First-principles data

scandium trialuminide (space group Pm-3m), Sc replacing Al at an intrinsic superlattice stacking fault with (111) fault plane, with a shift of 1/3[-1-12] | PBEsol on r2SCAN geometries (remark: not checked against measurements) | ΔE_seg (site adjacent to the fault plane, nearest position, negative = segregation favored): -0.134 eV | E_seg at the most stable site near the fault, negative for binding: -0.170 eV
180-degree domain wall lying in (100) in ferroelectric Pca21 HfO2, with the tetragonal pattern reversed and the polar layers in register, strained across the polar axis by +1.5% along a and 0% along b | r2SCAN+rVV10 | average length of the bonds formed by Hf within a ferroelectric domain: 2.151 Å | average hafnium bond length at the domain wall: 2.161 Å | mean hafnium bond length at the transition state of the moving domain wall: 2.152 Å
otherwise bare Si(001)-2×1 surface with rebonded SB-type steps, reaction H* + H* → H2(g) (recombinative desorption) at the two atoms of the upper terrace's last dimer (Ge-H and Ge-H), 4.73 nm² cell | HSE06-D3(BJ)//r2SCAN+rVV10 (remark: r2SCAN+rVV10 missed its lab check on barriers; the steps were kept buckled, though a level form with spins is lower in some methods) | reaction barrier: 1.96 eV
gas-phase unimolecular decomposition of the SiFCl cation to SiCl + F⁺ | ωB97M-V//ωB97X-D3(BJ) (remark: not checked against measurements) | energy of dissociation at 0 K: 13.71 eV
an isolated pair of neutral O atoms, lowest electronic state found, relative to the separate atoms | scalar-relativistic Hartree-Fock (remark: not checked against measurements; the basis may hold a barely bound electron too tightly) | interaction energy at a separation of 0.7 Å: 39.52 eV
the reaction SiH2OC(CH3)(CHC(CH3)(O))* → acac* + SiH2* on Ni(111), acac: acetylacetonate | optB88-vdW//rev-vdW-DF2 (remark: the same calculation in rev-vdW-DF2 missed its lab check; the saddle has no imaginary mode on a rigid slab) | reaction barrier measured from the adsorbed reactant: 0.62 eV
near-interfacial V_O defect containing 2 added F atoms, a-Al2O3 on a-InGaZnO4, 6.6 Å into the amorphous InGaZnO4 from interface 2 | r²SCAN (remark: one site in one model; a lower structure may be missing; not checked against measurements) | reaction energy for defect passivation using F2 molecules as source or sink of atoms, Fermi level at the middle of the amorphous InGaZnO4 band gap (exothermic negative): -6.06 eV | passivation reaction energy (negative if exothermic) from 2 HF, releasing H2, Fermi level at mid-gap of amorphous InGaZnO4: -0.42 eV
slab model of the orthorhombic Pca21 Hf0.5Zr0.5O2 (011) surface (free-standing, 8 cation layers), polar axis c, Hf and Zr in alternate planes, with 5 H2O taken up on each face per 37 Å² cell | r2SCAN+rVV10 (remark: not checked against measurements) | cation-plane spacing d(7–8), numbered inwards from the face at the positive end of the polarisation: 1.783 Å
non-crystalline SiO2 with 4.1 surface OH groups per square nanometer, pentanenitrile adsorbed, 1.45 nm² cell | HSE06-D3(BJ)//r2SCAN+rVV10 (remark: not checked against measurements; one patch of a glass that a learned potential made; the slab has a lower form) | molecular ΔE_ads (negative for binding): -1.32 eV
F substituting for one Si atom at a depth of 0.6 Å in Co/Si-terminated CoSi(100), F relaxes off the site | r2SCAN+rVV10 on rescaled rev-vdW-DF2 geometries (remark: the same calculation in rev-vdW-DF2 missed its lab check on pure metals; the slab may have a lower magnetic state; the clean slab may be magnetic; metastable, as the impurity lies lower away from the site) | substitution energy of F for Si (F referenced to gas-phase HF minus ½ H2, Si to solid Si): 1.97 eV
dimolybdenum nitride (space group I41/amd) | r²SCAN | incompressibility: 318 GPa [expt.: Mo2N (phase not stated): bulk modulus = 301 GPa]
dissociation of gas-phase SiBr2I⁺ into SiBrI⁺ and Br | ωB97M-V//ωB97X-D3(BJ) (remark: not checked against measurements) | energy of dissociation at 0 K: 3.64 eV
gaseous RuI2 | PBE0-D3(BJ) (remark: spin-orbit coupling is treated only roughly) | electric dipole moment: 0.00 D | highest occupied molecular orbital eigenvalue, ε_HOMO: -7.44 eV | computed HOMO–LUMO gap: 3.32 eV | zero-point vibrational energy (ZPVE): 3.0 kJ mol⁻¹ | standard entropy S° at 298 K: 327 J/(mol K) | harmonic frequency of the strongest IR band: 275 cm⁻¹
gas-phase reaction V(vinyl)4 → VH(vinyl)3 + C2H2 | ωB97M(2)//PBE0-D3(BJ) (remark: not checked against measurements) | ΔH_298K for the reaction: 152.5 kJ mol⁻¹
reaction CH2NH2* → CHNH2* + H* on Si-terminated ZrSi2(021) (axes c < a < b) | optB88-vdW//rev-vdW-DF2 (remark: not checked against measurements) | ΔEr (each adsorbed species calculated separately): 0.30 eV
gas-phase reaction InH2(NEt2) → InH3 + EtN=CHMe | transition-state theory on r2SCAN-D4//PBE0-D3(BJ) (remark: not checked against measurements) | lg(k∞/s⁻¹) at T = 200 °C: 0.6 | lg(k∞/s⁻¹) at T = 300 °C: 2.8 | lg(k∞/s⁻¹) at T = 400 °C: 4.4